Simulation summary

- Ti2S2SeTe in P3m1: rev-vdW-DF2 ΔHf -1.08 eV atom⁻¹
- B2MgMn2 in Cmmm: SevenNet-l3i5 (machine-learned potential) ΔHf -0.29 eV atom⁻¹